Relaxed structures from a DFT study of these cases:
- an O vacancy with added NH near the interface of amorphous SiO2 on amorphous InGaZnO4
- an O vacancy near the interface of amorphous SiO2 on amorphous InGaZnO4

They can include metastable forms and reference structures, such as a clean host or a free molecule. Learned potentials proposed many of the starting structures, and made any amorphous part.

A periodic cell (Ga20HIn20NO149Si35Zn20, charge +6), relaxed in r2SCAN:
246
Lattice="11 0 0 0 11 0 0 0 26.3236" pbc="T T T"
Si 9.297 10.079 0.095
O 7.615 9.966 0.166
O 4.713 10.222 0.158
O 6.747 1.879 0.447
Zn 0.475 5.777 0.549
O 1.564 7.451 0.504
O 9.749 0.535 0.554
Zn 8.837 2.145 0.629
O 4.669 3.74 0.582
Ga 6.268 0.143 0.713
O 2.183 2.492 0.718
O 2.03 10.364 0.794
In 5.427 5.788 0.891
O 9.559 5.986 0.972
O 9.998 9.022 1.142
O 6.638 7.473 1.158
Ga 0.936 8.751 1.82
Zn 3.03 3.869 1.935
In 8.624 7.548 1.859
In 1.84 0.995 2.14
O 9.066 3.216 2.213
O 1.082 4.732 2.182
Zn 4.562 9.421 2.548
O 6.031 10.815 2.494
O 4.311 5.43 2.663
O 2.726 8.474 2.811
Ga 10.723 3.627 2.865
O 10.995 7.491 3.049
O 0.703 10.243 3.138
O 6.014 2.88 3.197
O 3.467 10.961 3.273
O 0.468 2.03 3.358
O 3.145 2.571 3.442
Zn 7.846 2.485 3.466
O 8.189 8.578 3.643
Zn 3.693 7.016 3.695
Ga 5.556 4.557 3.771
Zn 0.852 5.931 3.83
Zn 7.376 10.292 3.818
O 7.022 5.676 3.894
In 4.987 1.241 3.954
Ga 2.237 9.852 4.118
O 8.524 0.833 4.239
O 5.148 8.289 4.195
O 10.389 4.547 4.503
In 10.626 0.601 4.641
In 10.008 8.202 4.736
Zn 6.859 7.464 4.795
O 2.434 6.176 4.937
Ga 2.507 2.217 5.134
O 6.151 10.921 5.245
In 8.432 4.975 5.307
O 1.722 0.564 5.401
O 4.791 4.636 5.455
O 7.308 3.208 5.629
O 2.691 9.044 5.684
O 8.621 6.992 5.816
O 10.543 9.853 5.789
O 4.209 1.899 5.899
Zn 4.977 9.369 5.886
O 0.231 7.041 6.106
Ga 3.145 4.964 6.237
In 7.89 1.231 6.337
O 10.077 1.843 6.325
O 1.831 3.562 6.298
Zn 10.818 3.646 6.297
Ga 1.958 7.534 6.463
Ga 5.644 3.529 6.708
O 6.196 7.986 6.801
In 1.942 10.492 7.235
O 9.411 4.811 7.297
O 3.207 6.44 7.391
Ga 10.023 6.648 7.465
O 4.269 10.156 7.535
O 8.08 10.517 7.55
Ga 4.457 0.989 7.609
O 6.101 1.847 7.57
Zn 9.952 9.827 7.625
O 6.462 4.925 7.796
O 3.955 3.901 7.872
Zn 5.266 6.619 7.883
Ga 7.469 8.786 7.876
O 2.696 1.251 8.249
O 1.643 8.608 8.168
Zn 10.319 1.639 8.331
O 9.178 8.086 8.297
Ga 2.33 3.052 8.375
O 8.46 2.264 8.469
O 0.256 10.95 8.496
Ga 7.954 4.069 8.562
O 0.501 3.217 8.788
O 0.429 6.158 8.754
Ga 6.794 1.466 9.303
In 2.351 6.982 9.376
O 4.473 7.604 9.451
O 4.989 0.731 9.647
Ga 10.816 4.706 9.637
O 6.84 8.967 9.623
Zn 4.823 4.129 9.75
In 4.771 9.633 9.714
O 8.963 4.882 9.947
O 6.573 3.26 10.003
Zn 0.9 9.608 9.961
O 3.033 3.104 10.213
O 3.567 5.606 10.59
O 2.785 10.142 10.711
O 7.55 0.658 10.769
In 3.03 1.155 10.777
In 8.336 9.694 10.841
Ga 8.118 6.167 10.932
O 6.397 5.896 11.008
O 10.325 10.268 10.954
O 1.437 7.975 11.084
Ga 4.864 6.822 11.244
O 0.501 4.954 11.382
Zn 2.459 4.364 11.549
O 9.572 2.349 11.628
O 9.125 7.461 11.617
In 7.567 2.527 11.772
Ga 10.522 0.765 11.977
O 4.761 8.578 11.957
O 1.124 1.727 12.114
Zn 10.944 3.434 12.406
In 0.181 6.921 12.367
In 2.701 8.961 12.694
O 3.612 1.291 12.807
O 7.584 9.554 12.803
O 5.928 2.775 12.913
O 8.742 5 13.069
O 4.474 5.981 13.173
Ga 5.763 9.233 13.44
O 5.925 0.171 13.52
Si 5.042 1.531 13.529
O 2.46 4.221 13.479
O 2.077 6.885 13.483
Zn 8.526 8.055 13.528
O 9.886 0.033 13.597
N 9.702 5.465 13.687
H 5.273 5.645 13.654
O 1.333 10.143 13.718
O 10.402 8.322 13.8
Zn 7.885 0.172 13.954
Si 3.039 5.678 13.998
In 2.037 2.099 14.06
O 10.767 3.006 14.273
O 6.721 7.759 14.322
Si 10.852 9.832 14.253
O 8.109 2.093 14.434
O 4.117 9.264 14.435
O 6.386 5.22 14.893
O 4.711 2.095 14.995
Si 9.518 2.541 15.186
In 6.388 3.241 15.293
Si 6.895 6.63 15.484
Si 9.584 5.342 15.552
O 3.423 5.652 15.558
O 8.551 6.564 15.667
O 10.444 9.931 15.823
O 8.902 3.922 15.903
O 1.955 2.106 16.025
Si 4.083 9.732 16.018
O 0.033 5.562 16.137
O 5.492 10.519 16.244
O 9.959 1.481 16.291
O 2.818 10.651 16.367
O 7.978 10.845 16.437
Si 9.605 10.959 16.745
O 6.336 7.059 16.898
O 4.64 3.847 17.043
O 4.122 8.472 17.008
Si 2.438 1.047 17.128
Si 3.558 5.095 17.081
Si 6.566 0.196 17.217
O 6.323 1.864 17.238
O 2.079 4.699 17.595
Si 0.624 5.415 17.672
Si 5.091 7.495 17.85
O 3.77 1.51 17.967
Si 4.973 2.552 17.996
O 4.215 6.159 18.096
O 1.279 0.847 18.219
O 0.735 6.927 18.216
O 9.92 10.717 18.284
O 10.558 4.54 18.507
O 6.478 10.693 18.734
Si 10.948 0.688 19.113
O 5.782 8.174 19.145
O 10.104 2.057 19.291
O 5.42 3.051 19.446
O 2.691 8.115 19.579
Si 1.255 7.369 19.685
Si 10.346 3.563 19.798
Si 5.891 9.651 19.85
O 4.374 9.989 20.298
O 3.16 3.954 20.384
O 0.246 8.394 20.424
O 0.335 0.041 20.52
O 1.436 6.011 20.533
O 0.68 3.517 20.683
Si 4.73 3.825 20.699
O 9.118 4.101 20.726
O 5.288 5.336 20.863
Si 3.391 8.833 20.863
Si 1.831 4.55 21.072
O 6.757 9.736 21.202
Si 0.669 9.689 21.326
O 4.146 7.672 21.718
O 2.235 9.552 21.72
O 4.961 2.988 22.052
Si 5.064 6.393 22.07
Si 8.831 3.93 22.308
O 6.541 6.924 22.41
O 7.542 3.013 22.563
O 1.991 4.671 22.669
O 10.88 9.747 22.713
Si 6.782 10.34 22.728
O 6.092 0.794 22.829
O 8.953 7.994 22.878
Si 6.115 2.387 23.003
O 10.166 3.354 23.017
O 8.367 10.569 23.038
O 8.573 5.359 23.117
Si 7.89 6.856 23.243
O 4.419 5.569 23.342
Si 9.474 9.45 23.386
O 6.126 9.35 23.815
Si 2.978 5.015 23.881
O 5.785 2.808 24.541
Si 10.619 3.365 24.565
O 2.371 6.267 24.739
O 0.79 2.296 24.812
O 3.029 3.649 24.779
O 7.587 6.919 24.853
O 9.713 9.499 24.98
O 2.841 9.036 25.062
O 3.03 0.87 25.164
O 10.917 4.877 25.161
Si 2.3 2.33 25.416
O 9.209 3.116 25.383
In 8.716 5.235 25.577
In 6.183 8.422 25.613
Si 2.764 7.522 25.683
Si 3.129 10.411 25.9
Si 5.969 3.181 26.093
O 4.323 7.251 26.168
O 6.911 4.514 26.315

A periodic cell (Ga20HIn20NO149Si35Zn20, charge +5, net moment 1 μB), relaxed in HSE06:
246
Lattice="11 0 0 0 11 0 0 0 26.3236" pbc="T T T"
O 6.926 4.524 0.007
Si 9.434 10.091 0.046
Zn 8.853 2.039 0.245
O 7.784 10.102 0.241
Zn 0.635 5.789 0.347
O 4.679 10.31 0.271
O 10.042 0.556 0.415
O 6.814 1.894 0.475
O 2.035 2.403 0.599
O 1.758 7.431 0.574
Ga 6.295 0.137 0.705
O 4.726 3.665 0.69
O 1.973 10.315 0.692
O 9.751 5.983 0.94
O 10.205 9.06 1.033
O 6.923 7.436 1.088
In 5.646 5.788 1.152
In 0.89 0.89 1.508
O 9.158 3.26 1.731
Zn 2.95 3.751 1.792
In 8.921 7.597 1.779
Ga 1.017 8.744 1.822
O 1.118 4.764 2.052
Zn 4.472 9.652 2.545
O 6.065 10.93 2.493
Ga 10.668 3.733 2.611
O 4.179 5.548 2.585
Zn 7.814 2.612 2.826
O 2.658 8.68 2.854
O 0.573 10.395 3.022
O 0.46 2.149 3.136
O 10.941 7.588 3.07
O 3.495 0.146 3.405
O 8.231 8.731 3.37
O 6.722 5.538 3.506
O 6.177 2.926 3.61
O 3.489 3.096 3.558
Zn 0.817 5.961 3.641
Zn 3.636 7.143 3.558
Zn 7.568 10.477 3.675
Ga 5.094 4.426 3.798
O 8.519 1.183 3.976
In 5.06 1.275 3.981
Ga 2.121 10.166 4.043
Zn 6.795 7.467 4.104
O 5.104 8.391 4.109
O 10.193 4.59 4.234
In 10.541 0.823 4.525
O 2.382 6.248 4.811
In 9.838 8.274 4.761
In 8.232 5.062 4.945
Ga 2.51 2.39 4.955
O 6.371 0.05 5.24
O 1.573 0.821 5.298
O 8.261 7.031 5.387
O 4.739 4.839 5.599
O 1.863 9.233 5.595
O 9.867 10.146 5.558
O 4.183 2.057 5.833
Zn 5.322 9.416 5.787
O 1.675 3.718 5.982
In 7.779 1.454 6.051
Zn 10.722 3.782 6.055
O 0.108 7.111 6.069
Ga 1.885 7.525 6.11
O 7.349 3.608 6.179
O 9.863 1.997 6.291
Ga 3.001 5.007 6.288
Ga 5.446 3.63 6.855
O 3.991 10.239 6.986
O 9.436 4.992 7.068
In 1.764 10.69 7.129
O 6.06 8.231 7.194
O 2.966 6.603 7.324
Ga 4.443 0.981 7.369
O 6.063 1.904 7.493
Ga 10.109 6.68 7.53
Zn 9.77 10.121 7.47
O 9.242 8.251 7.849
O 3.669 4.005 7.891
Zn 5.217 6.665 7.908
O 7.836 10.692 7.92
Ga 8.018 4.189 8.08
Ga 7.499 8.821 8.093
O 2.761 1.293 8.183
O 6.195 4.903 8.158
Zn 10.196 1.849 8.315
O 0.113 0.12 8.373
O 1.952 9 8.52
Ga 2.258 3.009 8.638
O 8.352 2.469 8.764
O 0.413 3.371 8.816
O 0.33 6.287 8.923
Ga 6.932 1.065 9.011
In 3.992 9.535 9.08
O 5.141 0.242 9.199
In 2.262 7.012 9.387
O 4.406 7.594 9.486
O 8.807 5.151 9.638
Zn 5.042 4.39 9.842
Ga 10.662 4.791 9.771
O 7.526 8.314 9.903
Zn 1.001 9.94 10.051
O 5.74 2.635 10.292
O 2.767 2.902 10.405
Ga 7.924 6.571 10.513
In 3.955 1.271 10.638
O 3.435 5.592 10.633
O 7.47 0.499 10.698
O 2.887 10.414 10.758
O 6.27 5.875 10.88
O 1.533 8.103 11.147
In 8.461 9.756 11.076
O 10.419 10.468 11.085
Ga 4.755 6.815 11.293
In 7.385 2.398 11.537
O 0.363 4.937 11.525
Zn 2.342 4.282 11.621
O 9.174 7.048 11.802
O 9.359 2.312 12.001
O 4.737 8.479 12.1
Ga 10.519 0.86 12.285
In 0.289 6.989 12.339
In 2.791 9.193 12.626
O 3.761 1.102 12.735
O 7.694 4.627 12.666
O 0.841 2.002 12.823
Zn 10.652 3.565 12.781
N 8.729 5.026 12.941
O 7.653 9.374 12.929
O 6.062 2.542 13.132
O 4.473 5.911 13.216
O 2.037 6.77 13.538
Ga 5.823 9.039 13.519
Si 5.114 1.31 13.596
O 2.527 4.149 13.572
Zn 8.573 7.783 13.569
H 5.26 5.608 13.721
O 6.022 10.989 13.679
O 10.439 8.237 13.844
O 1.32 10.105 13.752
O 9.82 10.905 13.752
Si 3.044 5.634 14.049
Zn 7.907 0.076 14.215
In 2.378 2.073 14.187
Si 10.87 9.732 14.329
O 6.767 7.579 14.421
O 4.18 9.225 14.52
O 10.006 3.722 14.73
O 4.527 1.883 14.995
O 7.901 2.02 14.968
O 6.271 5.087 15.05
In 6.139 3.129 15.395
O 8.645 6.158 15.432
Si 7.001 6.425 15.536
O 3.464 5.605 15.61
Si 9.204 2.581 15.71
Si 9.627 4.955 15.86
O 10.525 9.828 15.922
O 1.933 1.915 16.11
Si 4.201 9.619 16.102
O 10.064 1.396 16.325
O 0.045 5.525 16.274
O 5.578 10.454 16.356
O 2.924 10.486 16.522
O 8.058 10.778 16.548
O 8.786 3.824 16.715
Si 9.695 10.872 16.822
O 6.653 6.934 17.006
O 4.374 8.319 17.025
O 4.616 3.71 17.067
Si 3.652 5.07 17.123
Si 2.48 0.895 17.212
Si 6.639 0.127 17.329
O 6.296 1.771 17.355
O 2.183 4.762 17.698
Si 0.717 5.449 17.758
Si 5.356 7.377 17.888
O 3.767 1.428 18.079
Si 4.962 2.463 18.103
O 4.465 6.044 18.108
O 1.354 0.636 18.314
O 0.777 6.967 18.272
O 9.966 10.655 18.372
O 10.694 4.553 18.597
O 6.611 10.617 18.838
Si 0.013 0.616 19.183
O 10.245 2.028 19.242
O 5.96 8.086 19.209
O 5.403 3.04 19.514
O 2.745 8.052 19.623
Si 1.284 7.377 19.747
Si 10.437 3.515 19.807
Si 5.999 9.562 19.922
O 4.461 9.9 20.27
O 3.211 4.057 20.487
O 0.308 8.435 20.466
O 0.348 0.061 20.637
O 9.112 3.982 20.609
O 1.394 6.02 20.604
O 0.752 3.493 20.725
Si 4.77 3.836 20.78
O 5.423 5.308 20.94
Si 3.461 8.79 20.876
Si 1.841 4.578 21.147
O 6.785 9.665 21.309
Si 0.756 9.701 21.39
O 4.191 7.631 21.746
O 2.333 9.566 21.721
O 4.97 2.956 22.107
Si 5.129 6.375 22.124
Si 8.845 3.912 22.197
O 7.55 3.029 22.535
O 6.553 6.968 22.539
O 1.987 4.714 22.742
O 10.217 3.364 22.845
O 8.993 8.023 22.793
O 0 9.705 22.791
Si 6.88 10.343 22.796
O 6.166 0.788 22.86
O 8.647 5.383 22.863
Si 6.159 2.379 23.031
O 8.477 10.607 22.975
Si 8.005 6.825 23.182
Si 9.533 9.451 23.341
O 4.454 5.527 23.352
Si 3.03 4.989 23.926
O 6.284 9.435 23.98
Si 10.641 3.399 24.395
O 0.789 2.284 24.646
O 5.845 2.787 24.577
O 3.081 3.587 24.765
O 7.813 6.829 24.806
O 2.511 6.211 24.87
O 9.701 9.457 24.938
O 3.002 0.815 25.085
O 9.174 3.128 25.099
O 10.961 4.852 25.059
O 3.013 8.977 25.089
Si 2.275 2.279 25.305
In 6.387 8.27 25.588
In 8.804 5.161 25.671
Si 2.969 7.488 25.769
Si 3.161 10.397 25.89
Si 5.983 3.197 26.125
O 4.528 7.215 26.234

A periodic cell (Ga20HIn20NO149Si35Zn20, charge +6), relaxed in HSE06:
246
Lattice="11 0 0 0 11 0 0 0 26.3236" pbc="T T T"
O 6.919 4.532 0.015
Si 9.437 10.114 0.033
Zn 8.85 2.056 0.235
O 7.791 10.123 0.249
Zn 0.658 5.828 0.305
O 4.657 10.355 0.33
O 10.045 0.582 0.389
O 6.821 1.914 0.538
O 2.035 2.426 0.599
O 1.785 7.46 0.572
Ga 6.305 0.143 0.725
O 4.726 3.677 0.719
O 1.955 10.339 0.694
O 9.782 6.011 0.956
O 10.221 9.099 1.028
In 5.649 5.816 1.14
O 6.958 7.443 1.061
In 0.871 0.932 1.494
O 9.143 3.314 1.704
Zn 2.941 3.775 1.779
In 8.944 7.634 1.775
Ga 1.033 8.793 1.799
O 1.129 4.805 2.026
Zn 4.46 9.714 2.524
O 6.08 10.952 2.521
Ga 10.66 3.79 2.57
O 4.178 5.616 2.576
Zn 7.788 2.642 2.78
O 2.667 8.738 2.853
O 0.574 10.458 3.031
O 0.436 2.206 3.111
O 10.947 7.657 3.079
O 3.511 0.203 3.434
O 8.231 8.758 3.368
O 6.722 5.587 3.473
O 6.171 2.975 3.617
O 3.479 3.176 3.57
Zn 0.837 6.025 3.575
Zn 3.646 7.202 3.563
Zn 7.592 10.515 3.695
Ga 5.077 4.475 3.772
O 8.517 1.242 3.962
In 5.09 1.305 3.997
Ga 2.126 10.217 4.033
Zn 6.789 7.508 4.08
O 10.205 4.659 4.204
O 5.107 8.439 4.152
In 10.549 0.876 4.508
O 2.358 6.323 4.806
In 9.824 8.335 4.772
In 8.241 5.122 4.884
Ga 2.538 2.472 4.979
O 6.4 0.092 5.282
O 1.584 0.92 5.3
O 8.236 7.075 5.414
O 4.739 4.928 5.576
O 1.81 9.314 5.588
O 9.812 10.223 5.561
Zn 5.337 9.458 5.812
O 4.228 2.162 5.852
In 7.816 1.524 6.032
Zn 10.746 3.858 5.99
O 7.379 3.662 6.123
O 1.711 3.775 6.064
O 0.066 7.188 6.104
Ga 1.838 7.604 6.1
O 9.902 2.073 6.273
Ga 3.005 5.114 6.267
Ga 5.486 3.682 6.766
O 3.955 10.349 6.921
O 9.48 5.016 7.079
In 1.777 10.805 7.108
O 2.889 6.673 7.332
Ga 4.492 1.053 7.374
O 5.903 8.36 7.429
O 6.11 1.978 7.491
Ga 10.037 6.738 7.537
Zn 9.737 10.186 7.482
O 3.738 4.152 7.926
O 9.182 8.311 7.858
Ga 8.044 4.202 8.018
Zn 5.127 6.652 7.985
O 6.249 4.944 8.1
O 7.847 10.691 8.058
O 2.814 1.427 8.223
Ga 7.464 8.849 8.207
O 0.126 0.203 8.34
Zn 10.259 1.948 8.296
O 1.929 9.091 8.47
Ga 2.319 3.151 8.648
O 8.409 2.501 8.712
In 4.042 9.522 8.946
O 0.483 3.444 8.986
O 0.198 6.4 9.002
O 5.189 0.232 9.132
Ga 6.967 1.139 9.058
In 2.094 7.176 9.389
O 4.22 7.57 9.524
O 8.726 5.22 9.621
Zn 5.076 4.208 9.696
Ga 10.603 4.874 9.831
O 7.564 8.197 10.023
Zn 0.985 10.072 9.983
O 5.886 2.535 10.249
O 3.135 3.176 10.369
Ga 7.522 6.386 10.442
In 4.034 1.316 10.562
O 2.905 10.556 10.582
O 5.819 5.793 10.705
O 7.462 0.487 10.763
O 10.387 10.526 11.016
O 2.764 5.999 11.062
In 8.448 9.771 11.127
O 1.535 8.405 11.235
Ga 4.428 6.83 11.352
O 0.201 5.02 11.638
In 7.394 2.339 11.692
Zn 2.278 4.217 11.706
O 9.395 2.338 11.99
O 7.716 4.57 12.092
O 4.722 8.508 12.1
Ga 10.535 0.9 12.218
O 8.559 6.449 12.197
In 0.797 6.958 12.431
In 2.922 9.619 12.52
O 3.763 0.853 12.711
O 0.904 2.036 12.729
N 8.523 5.246 12.668
Zn 10.621 3.577 12.845
O 7.711 9.213 12.963
O 5.927 2.474 13.119
O 4.441 5.87 13.232
Ga 5.833 8.952 13.543
Si 5.093 1.171 13.604
O 2.615 4 13.63
H 5.273 5.547 13.641
O 10.519 8.271 13.62
O 1.354 10.256 13.742
O 6.091 10.912 13.652
O 9.814 10.915 13.665
Zn 8.666 7.812 13.897
O 1.995 6.576 13.977
In 2.326 1.926 14.229
Si 3.108 5.47 14.177
Si 10.9 9.766 14.214
Zn 7.931 0.025 14.271
O 4.191 9.243 14.515
O 6.734 7.573 14.554
O 9.979 3.689 14.71
O 7.848 2.001 14.937
O 6.37 4.978 14.901
O 4.481 1.733 14.995
In 6.046 3.064 15.399
O 8.661 6.155 15.373
Si 6.981 6.314 15.537
Si 9.152 2.561 15.682
O 3.679 5.408 15.674
Si 9.623 4.924 15.832
O 10.496 9.777 15.799
Si 4.239 9.524 16.119
O 1.94 1.76 16.159
O 10.04 1.366 16.25
O 0.037 5.474 16.268
O 5.602 10.384 16.37
O 8.079 10.714 16.487
O 2.959 10.345 16.612
O 8.754 3.813 16.682
Si 9.72 10.831 16.751
O 4.48 8.176 16.959
O 6.649 6.648 17.056
O 4.684 3.613 17.152
Si 3.691 4.957 17.218
Si 6.678 0.047 17.329
Si 2.528 0.77 17.274
O 6.345 1.687 17.38
O 2.179 4.677 17.672
Si 0.717 5.384 17.752
Si 5.388 7.246 17.915
O 3.826 1.327 18.106
Si 5.027 2.352 18.177
O 4.435 5.967 18.213
O 0.788 6.906 18.251
O 10.019 10.592 18.286
O 1.421 0.535 18.397
O 10.695 4.488 18.586
O 6.701 10.517 18.826
Si 0.025 0.537 19.173
O 10.28 1.96 19.191
O 6.018 8.005 19.192
O 5.447 2.933 19.59
O 2.748 8.022 19.576
Si 1.304 7.318 19.725
Si 10.448 3.438 19.791
Si 6.043 9.485 19.91
O 4.497 9.84 20.198
O 3.228 3.966 20.482
O 0.325 8.351 20.475
O 9.107 3.866 20.58
O 1.444 5.949 20.552
O 0.26 10.969 20.639
O 0.758 3.435 20.718
Si 4.783 3.774 20.818
Si 3.472 8.762 20.824
O 5.425 5.254 20.951
Si 1.859 4.513 21.134
O 6.794 9.621 21.309
Si 0.757 9.633 21.385
O 4.196 7.6 21.698
O 2.35 9.558 21.659
Si 5.133 6.353 22.109
O 4.958 2.935 22.173
Si 8.845 3.882 22.171
O 6.55 6.96 22.527
O 7.546 3.026 22.565
O 2.002 4.694 22.727
O 8.661 5.385 22.745
O 10.22 3.362 22.838
O 8.992 8.012 22.781
O 0.04 9.63 22.809
Si 6.913 10.327 22.782
O 6.195 0.769 22.851
O 8.514 10.592 22.936
Si 6.17 2.354 23.065
Si 8.016 6.796 23.14
Si 9.552 9.428 23.331
O 4.455 5.535 23.354
Si 3.029 5.003 23.92
O 6.318 9.439 23.983
Si 10.64 3.416 24.385
O 0.792 2.307 24.647
O 5.858 2.734 24.621
O 3.085 3.615 24.781
O 7.832 6.775 24.768
O 2.507 6.239 24.853
O 9.683 9.452 24.933
O 10.956 4.873 25.048
O 3.003 0.838 25.092
O 9.174 3.148 25.094
O 3.032 9.009 25.095
Si 2.277 2.302 25.305
In 6.434 8.237 25.548
In 8.812 5.16 25.713
Si 2.987 7.511 25.755
Si 3.159 10.425 25.903
Si 5.982 3.199 26.155
O 4.55 7.227 26.205

A periodic cell (Ga20HIn20NO149Si35Zn20, charge +4, net moment 2 μB), relaxed in HSE06:
246
Lattice="11 0 0 0 11 0 0 0 26.3236" pbc="T T T"
O 6.908 4.501 0.016
Si 9.414 10.078 0.049
O 7.766 10.084 0.245
Zn 8.814 2.022 0.256
Zn 0.629 5.775 0.339
O 4.668 10.291 0.251
O 10.019 0.546 0.408
O 6.781 1.863 0.447
O 2.019 2.375 0.589
O 1.751 7.415 0.583
Ga 6.27 0.111 0.716
O 4.697 3.641 0.677
O 1.96 10.293 0.686
O 9.748 5.965 0.944
O 10.195 9.052 1.029
O 6.932 7.411 1.086
In 5.668 5.759 1.207
In 0.873 0.866 1.501
O 9.101 3.262 1.728
Zn 2.918 3.738 1.782
In 8.926 7.584 1.786
Ga 1.002 8.729 1.838
O 1.088 4.744 2.031
O 6.048 10.874 2.5
Ga 10.633 3.72 2.585
O 4.13 5.527 2.566
Zn 4.458 9.613 2.591
Zn 7.782 2.603 2.855
O 2.638 8.662 2.868
O 0.561 10.38 3.017
O 0.4 2.127 3.1
O 10.904 7.582 3.071
O 3.482 0.122 3.412
O 6.677 5.491 3.442
O 8.193 8.706 3.359
O 6.086 2.881 3.507
O 3.416 3.098 3.561
Zn 0.771 5.941 3.631
Zn 3.599 7.108 3.57
Zn 7.56 10.457 3.697
Ga 5.014 4.371 3.777
In 5.063 1.211 4.016
O 8.483 1.175 3.985
Zn 6.747 7.42 4.068
O 5.07 8.349 4.145
Ga 2.098 10.159 4.058
O 10.182 4.574 4.214
In 10.518 0.828 4.522
O 2.336 6.224 4.792
In 9.763 8.259 4.776
In 8.207 5.029 4.918
Ga 2.512 2.39 4.994
O 1.557 0.819 5.29
O 6.361 10.988 5.264
O 8.179 6.994 5.356
O 9.789 10.157 5.524
O 4.702 4.803 5.571
O 1.793 9.222 5.6
O 4.189 2.034 5.826
Zn 5.322 9.331 5.853
Zn 10.723 3.78 6.047
O 0.011 7.077 6.024
In 7.787 1.384 6.103
O 7.341 3.535 6.076
O 1.688 3.695 6.062
Ga 1.783 7.496 6.072
O 9.872 1.994 6.289
Ga 3.004 5.03 6.331
Ga 5.5 3.64 6.807
O 9.414 4.982 7.016
O 3.979 10.243 6.972
In 1.766 10.693 7.135
O 2.737 6.573 7.329
Ga 4.459 0.979 7.377
O 6.067 8.263 7.351
Zn 9.807 10.143 7.442
O 6.067 1.916 7.499
Ga 10.061 6.674 7.541
O 9.233 8.289 7.767
O 3.702 4.01 7.921
O 7.87 10.792 7.912
Ga 8.047 4.207 8.094
O 6.266 4.847 8.101
Ga 7.537 8.93 8.139
O 2.764 1.303 8.169
Zn 10.191 1.866 8.33
O 0.111 0.155 8.358
Zn 5.647 6.688 8.402
O 1.933 9.056 8.541
Ga 2.244 3.011 8.605
O 8.37 2.513 8.784
O 0.418 3.389 8.838
O 0.291 6.327 8.918
Ga 6.915 1.144 9.076
In 3.983 9.551 9.071
O 5.144 0.246 9.188
In 2.227 7.029 9.365
O 4.304 7.622 9.508
O 8.852 5.262 9.551
Zn 4.792 4.267 9.759
Ga 10.672 4.825 9.777
O 7.567 8.368 9.913
Zn 1.023 9.943 10.092
O 5.748 2.633 10.272
O 2.856 2.956 10.36
O 6.189 6.046 10.519
Ga 7.963 6.56 10.599
O 7.488 0.558 10.738
In 3.968 1.263 10.651
O 3.381 5.594 10.651
O 2.915 10.422 10.794
O 1.531 8.119 11.143
In 8.502 9.79 11.097
O 10.465 10.504 11.1
Ga 4.708 6.813 11.289
In 7.415 2.546 11.544
O 0.355 4.968 11.524
Zn 2.272 4.255 11.628
O 9.224 7.283 11.734
O 9.379 2.269 11.991
O 7.855 4.738 12.09
O 4.756 8.472 12.116
Ga 10.581 0.895 12.297
In 0.28 7.011 12.332
O 3.764 1.208 12.739
In 2.797 9.134 12.658
O 0.859 2.107 12.806
Zn 10.501 3.626 12.813
N 8.733 4.851 12.963
O 7.683 9.432 12.965
O 6.1 2.587 13.155
O 4.538 5.903 13.177
O 2.121 6.847 13.497
Ga 5.848 9.072 13.514
Si 5.123 1.365 13.598
O 2.548 4.21 13.574
Zn 8.605 7.798 13.557
O 6.006 0.027 13.656
H 5.323 5.602 13.694
O 1.357 10.106 13.779
O 9.881 10.934 13.769
O 10.473 8.242 13.877
Si 3.1 5.684 14.02
Zn 7.934 0.135 14.11
In 2.379 2.146 14.187
Si 10.9 9.743 14.349
O 6.8 7.589 14.39
O 4.213 9.229 14.533
O 10.134 3.655 14.841
O 4.557 1.932 15.008
O 7.965 1.988 14.979
O 6.279 5.109 15.019
In 6.222 3.149 15.355
O 8.67 6.153 15.424
Si 7.034 6.434 15.501
O 3.509 5.668 15.587
Si 9.249 2.557 15.758
Si 9.635 4.936 15.85
O 10.541 9.827 15.943
O 1.94 1.935 16.108
Si 4.228 9.647 16.106
O 0.031 5.556 16.29
O 10.079 1.381 16.424
O 5.599 10.487 16.358
O 2.945 10.508 16.522
O 8.08 10.764 16.633
O 8.75 3.827 16.705
Si 9.71 10.845 16.87
O 4.643 3.747 17.045
O 6.673 6.957 16.97
O 4.395 8.358 17.047
Si 3.686 5.108 17.094
Si 2.501 0.919 17.203
Si 6.653 0.15 17.347
O 6.326 1.798 17.352
O 2.212 4.805 17.663
Si 0.726 5.444 17.75
Si 5.391 7.398 17.869
O 3.789 1.462 18.059
Si 4.984 2.497 18.069
O 4.494 6.07 18.097
O 1.39 0.662 18.325
O 0.745 6.949 18.308
O 10.029 10.6 18.412
O 10.746 4.489 18.581
O 6.569 10.656 18.864
Si 0.056 0.594 19.199
O 5.997 8.097 19.198
O 10.254 1.987 19.282
O 5.408 3.065 19.493
O 2.724 8.02 19.649
Si 10.463 3.483 19.809
Si 1.258 7.358 19.776
Si 5.989 9.566 19.925
O 4.445 9.866 20.28
O 3.219 4.088 20.491
O 0.296 8.426 20.5
O 9.135 3.974 20.595
O 1.355 6.005 20.639
O 0.419 0.053 20.655
O 0.77 3.464 20.741
Si 4.776 3.834 20.768
Si 3.455 8.754 20.893
O 5.452 5.292 20.958
Si 1.84 4.568 21.163
O 6.769 9.663 21.317
Si 0.769 9.686 21.418
O 4.192 7.595 21.756
O 2.338 9.517 21.765
O 4.964 2.929 22.082
Si 5.137 6.351 22.141
Si 8.842 3.903 22.179
O 7.542 3.021 22.508
O 6.549 6.963 22.568
O 10.202 3.347 22.845
O 1.988 4.7 22.757
O 8.643 5.377 22.832
O 8.993 8.013 22.793
O 10.995 9.711 22.808
Si 6.873 10.332 22.806
O 6.163 0.78 22.88
Si 6.154 2.374 23.021
O 8.472 10.599 22.972
Si 8.011 6.812 23.188
Si 9.525 9.443 23.345
O 4.457 5.498 23.364
Si 3.033 4.962 23.941
O 6.289 9.417 23.988
Si 10.624 3.379 24.395
O 0.775 2.265 24.636
O 5.838 2.806 24.557
O 3.075 3.55 24.758
O 7.827 6.804 24.811
O 2.519 6.176 24.896
O 9.68 9.442 24.941
O 2.979 0.784 25.071
O 9.161 3.104 25.103
O 10.944 4.833 25.055
O 3.005 8.945 25.092
Si 2.26 2.249 25.299
In 6.378 8.242 25.595
In 8.788 5.131 25.695
Si 2.972 7.463 25.79
Si 3.15 10.37 25.887
Si 5.957 3.18 26.119
O 4.53 7.196 26.255
